First-principles data

crystal & case & method & remark & result \\
\hline
hexagonal boron nitride & $\mathrm{O_{N}}$-$\mathrm{B_{N}}$ pair, using measured cell parameters, net charge +1 & r2SCAN & such values missed their lab check & defect-induced change in the 1s binding energy of one nitrogen atom 3.9 Å from the center of the defect (initial-state model, relative to the perfect crystal) 0.53 eV \\
wurtzite gallium(III) nitride & $\mathrm{V_{N}}$-$\mathrm{Li_{Ga}}$ pair, q = +1 & r2SCAN & such values missed their lab check & mean N 1s BE shift vs. defect-free bulk in the initial-state approximation (2 atoms 2.4 Å from the defect centre, lower-valued of 2 groups at this distance) -0.78 eV; initial-state N 1s core-level binding energy shift relative to the pristine crystal for an atom 2.4 Å from the defect center (higher value of 2 inequivalent site types at that distance) -0.71 eV; N 1s core-electron binding energy shift ΔCEBE referenced to defect-free bulk (initial-state model, mean of 2 atoms at a distance of 3.9 Å from the defect centre) 0.79 eV; N 1s core-electron binding energy shift ΔCEBE referenced to defect-free bulk (initial-state model, mean of 2 atoms at a distance of 4.2 Å from the defect centre) 0.86 eV \\